DFT results

1. Al16Rh7Ti6 (space group Fm-3m), neutral antisite aluminum on the rhodium sublattice (Al_Rh) (site 1 of 2), 29-atom cell, from the pure elements: SCAN (remark: doubtful: it includes the strain energy of another functional's geometry) defect formation energy 3.53 eV
2. (0001)-oriented Ag2Au2Mg3 surface (space group R-3m), 13.4 Å film: HSE (remark: doubtful: it includes the strain energy of another functional's geometry) surface energy 0.89 J/m2